## orthorhombic K₄Cu₂Te₂S in Pbcn
r2SCAN meta-GGA results
volume per atom: 36.5 A^3/atom

## trigonal TiVRe₁₀N₆ in P3m1
r2SCAN meta-GGA results
volume per atom: 11.2 A^3/atom

## rhombohedral Li₁₂Ge₂S₅ in R-3m
r2SCANh results
volume per atom: 15.9 A^3/atom

## monoclinic ordered Hf₀.₅Ti₀.₅O₂ in C2/m
r2SCAN meta-GGA results
volume per atom: 12.8 A^3/atom